Calculations on monoclinic ordered Hf$_{0.5}$Zr$_{0.5}$Ta$_{2}$MoC$_{3}$ [#6] (+1.5% biaxial strain parallel to (010)) with r2SCAN yield a density of states within about 0.4 eV of the Fermi level of 0.269 states/eV per atom, an energy relative to the unstrained cell of 9.868 meV/atom and a mean in-plane stress, positive in tension of 8.252 GPa.